Q: What does MS2 give for the ZrPtGe2(100) surface in Pmn21, #31 (6.2 Å thick layer)?
A: The mean density of states in a window of roughly ±0.2 eV centred on E_F is 0.480 states/eV per atom.

Q: What does r2SCAN give for Au (gold) in I4/mmm, #139?
A: The mean density of states in a window of roughly ±0.2 eV centred on E_F is 0.265 states/eV per atom and the mean Fermi speed is 14.69 10⁵ m/s.

Q: What does PBEsol give for the LaCuAl3(100) surface in I4mm, #107 (6.4 Å thick layer)?
A: The mean density of states in a window of roughly ±0.2 eV centred on E_F is 0.670 states/eV per atom.

Q: What does LDA give for the (100) surface of MnFeGe2 in P21 (4.6 Å film)?
A: The mean density of states in a window of roughly ±0.2 eV centred on E_F is 0.718 states/eV per atom, the spin polarization near E_F is -41.79 % and the largest local magnetic moment (spin contribution) is 3.030 μ_B.

Task: estimate the PBE result for the Ti2GeSi3(110) surface in C2221, #20 (11.9 Å thick layer).
Answer: mean density of states in a window of roughly ±0.2 eV centred on E_F 0.568 states/eV per atom

Task: estimate the PBEsol result for a (0001) film of TaGe2 (about 11 Å thick, with Si for the outermost Ge).
Answer: mean density of states in a window of roughly ±0.2 eV centred on E_F 0.668 states/eV per atom

Task: estimate the PBE result for the LaIn3(111) surface in Pm-3m, #221 (11.1 Å thick layer).
Answer: mean density of states in a window of roughly ±0.2 eV centred on E_F 0.632 states/eV per atom

Q: What does PBE give for the (110) surface of CoNiSi4 in C2/m (10.8 Å film)?
A: The mean density of states in a window of roughly ±0.2 eV centred on E_F is 0.420 states/eV per atom.

Task: estimate the PBEsol result for the Ni2GaSb(100) surface in Pmn21, #31 (7.3 Å thick layer).
Answer: mean density of states in a window of roughly ±0.2 eV centred on E_F 0.752 states/eV per atom

Q: What does vdW-DF-cx give for the B2 TiRu(110) surface in Pm-3m, #221 (8.6 Å thick layer)?
A: The mean density of states in a window of roughly ±0.2 eV centred on E_F is 0.715 states/eV per atom.

Task: estimate the AM05 result for the (10-10) surface of MgIn5 in P-62m (5.0 Å film) (remark: doubtful: the k-mesh, or the interpolation on it, may be too coarse).
Answer: mean density of states in a window of roughly ±0.2 eV centred on E_F 0.714 states/eV per atom

Q: What does PBEsol give for ScVB2 in P21/m, #11?
A: The mean density of states in a window of roughly ±0.2 eV centred on E_F is 0.622 states/eV per atom.

Q: What does PW91 give for the (110) surface of NbC in F-43m (6.8 Å film)?
A: The mean density of states in a window of roughly ±0.2 eV centred on E_F is 0.325 states/eV per atom.

Task: estimate the PBE result for PbGeCSi in R3m.
Answer: mean density of states in a window of roughly ±0.2 eV centred on E_F 0.070 states/eV per atom

Q: What does rev-vdW-DF2 give for a 2D slab of YCI in C2/m, #12 (2-layer slab)?
A: The mean density of states in a window of roughly ±0.2 eV centred on E_F is 0.299 states/eV per atom.

Task: estimate the PBE result for the (11-20) surface of PtTe2 in P-3m1 (10.1 Å film) (remark: doubtful).
Answer: mean density of states in a window of roughly ±0.2 eV centred on E_F 0.414 states/eV per atom

Q: What does PBEsol give for the WSiC2(11-20) surface in P63mc, #186 (6.2 Å thick layer)?
A: The mean density of states in a window of roughly ±0.2 eV centred on E_F is 0.392 states/eV per atom.

Q: What does PBEsol give for the MgAl(10-10) surface in R-3m, #166 (7.0 Å thick layer)?
A: The mean density of states in a window of roughly ±0.2 eV centred on E_F is 0.469 states/eV per atom.

Task: estimate the r2SCAN result for Pd (palladium) in Fm-3m, #225.
Answer: mean density of states in a window of roughly ±0.2 eV centred on E_F 2.062 states/eV per atom and mean Fermi speed 2.884 10⁵ m/s

Q: What does PBE give for the (100) surface of SrPd2As2 in P4/nmm (4.5 Å film)?
A: The mean density of states in a window of roughly ±0.2 eV centred on E_F is 0.740 states/eV per atom.

Task: estimate the PBEsol+D3 result for GeSi3C3Sn in P3m1.
Answer: mean density of states in a window of roughly ±0.2 eV centred on E_F 0.150 states/eV per atom

Q: What does PBE give for Zr2Ti2VN5 in Immm (remark: not the ground state)?
A: The mean density of states in a window of roughly ±0.2 eV centred on E_F is 0.509 states/eV per atom, the spin polarization near E_F is 24.45 % and the largest local magnetic moment (spin contribution) is 1.236 μ_B.

Q: What does PBE give for the Pd4Co2Si3(010) surface in Amm2, #38 (15.5 Å thick layer)?
A: The mean density of states in a window of roughly ±0.2 eV centred on E_F is 0.624 states/eV per atom, the spin polarization near E_F is -34.98 % and the largest local magnetic moment (spin contribution) is 0.860 μ_B.

Task: estimate the PBE result for the LaIrNiAs2(100) surface in P4/nmm, #129 (6.5 Å thick layer).
Answer: mean density of states in a window of roughly ±0.2 eV centred on E_F 0.733 states/eV per atom

Task: estimate the PBE result for 2H-calcium digermanide.
Answer: mean density of states in a window of roughly ±0.2 eV centred on E_F 0.117 states/eV per atom

Q: What does PBE give for the TiWNi2(110) surface in P4/mmm, #123 (7.5 Å thick layer)?
A: The mean density of states in a window of roughly ±0.2 eV centred on E_F is 1.173 states/eV per atom and the largest local magnetic moment (spin contribution) is 0.001 μ_B.

Task: estimate the PBEsol result for the C38-type manganese aluminum germanide(100) surface (7.7 Å thick layer).
Answer: mean density of states in a window of roughly ±0.2 eV centred on E_F 0.661 states/eV per atom, spin polarization near E_F -13.40 % and largest local magnetic moment (spin contribution) 2.546 μ_B

Task: estimate the LDA result for HfTiGe2 in Amm2, #38.
Answer: mean density of states in a window of roughly ±0.2 eV centred on E_F 0.438 states/eV per atom and mean Fermi speed 4.032 10⁵ m/s

Task: estimate the PBE result for the B20 manganese monosilicide(001) surface (9.0 Å thick layer).
Answer: mean density of states in a window of roughly ±0.2 eV centred on E_F 0.549 states/eV per atom, spin polarization near E_F -38.65 % and largest local magnetic moment (spin contribution) 2.802 μ_B

Task: estimate the rev-vdW-DF2 result for HfN (hafnium mononitride) in P63/mmc, #194.
Answer: mean density of states in a window of roughly ±0.2 eV centred on E_F 0.257 states/eV per atom

Task: estimate the revPBE result for the (100) surface of Pt2GeSi in Pmma (5.0 Å film).
Answer: mean density of states in a window of roughly ±0.2 eV centred on E_F 0.170 states/eV per atom

Q: What does r2SCAN give for a thin film exposing the (110) face of TiH2 (titanium dihydride) (thickness: approx. 8 Å)?
A: The mean density of states in a window of roughly ±0.2 eV centred on E_F is 0.440 states/eV per atom.